Simulation summary

Formula  Space group  System  Theory  Remark  Result
intermetallic Sc4Hf2Tc3Al3 (10-12)  P-3m1  -  r2SCAN meta-GGA  -  surface energy σ 1.82 J/m^2
intermetallic LuPtSn  F-43m  -  r2SCAN meta-GGA  -  cell volume per atom 23.2 Å³/atom
InPt3Fe9LaSrSb36 (10-11)  P3  spin polarisation off  r2SCAN meta-GGA  may be polar  surface energy σ 1.01 J/m^2
SmY3O6 (samarium yttrium oxide)  Ia-3  -  r2SCAN meta-GGA  -  formation energy from the elements -3.83 eV per atom